DFT results

Compound, Case, Functional, Remark, Result
bare Cu(100), "tetrakis(dimethylamido)hafnium adsorbed on a full inhibitor layer of butanethiol (bound by BuSH → C4H9S* + ½ H2; 5.9 per nm²), less one molecule per cell,, 1.01 nm² cell", r2SCAN+rVV10, the reference layer relaxed to a lower form, shortest distance from the molecule's H to an inhibitor's H 2.16 Å; height of the precursor's Hf above the undisturbed layer's top heavy atom 2.9 Å; net Bader charge of the adsorbed molecule 0.01 e
bare W(110) surface, "tetrakis(dimethylamido)zirconium adsorbed on a full inhibitor layer of aniline (bound by aniline → C6H6N* + ½ H2; 2.7 per nm²), simulation cell cross-section 1.48 nm²", r2SCAN+rVV10, -, shortest distance from the molecule's H to an inhibitor's H 2.22 Å; height of the precursor's Zr above the undisturbed layer's top heavy atom 1.4 Å; net Bader charge of the adsorbed molecule 0.00 e
amorphous HfO2 with 6.7 OH per nm², "tetrakis(dimethylamido)hafnium adsorbed on a full inhibitor layer of benzoic acid (bound by PhCOOH + OH* → C7H5O2* + H2O; 5.0 per nm²), 1.19 nm² cell", r2SCAN+rVV10, one patch of a glass that a learned potential made, shortest distance from the molecule's H to an inhibitor's H 2.09 Å; height of the precursor's Hf above the undisturbed layer's top heavy atom 1.1 Å; net Bader charge of the adsorbed molecule 0.01 e
bare Ru(0001) surface, "(tert-butylimido)tris(dimethylamido)tantalum adsorbed on a full inhibitor layer of butanethiol (bound by BuSH → C4H9S* + ½ H2; 5.7 per nm²), less one molecule per cell,, simulation cell cross-section 1.57 nm²", r2SCAN+rVV10, -, shortest distance from the molecule's H to an inhibitor's H 2.19 Å; height of the precursor's Ta above the undisturbed layer's top heavy atom 2.4 Å; net Bader charge of the adsorbed molecule 0.01 e